{"formula": "Fe6NiRh4Ga", "sg": "P4/mmm, #123", "xc": "r²SCAN", "G-modulus [GPa]": 84, "tensile modulus [GPa]": 222}
{"formula": "HgCd4Te5", "sg": "R3m, #160", "xc": "r2SCAN+rVV10", "G-modulus [GPa]": 14, "tensile modulus [GPa]": 37}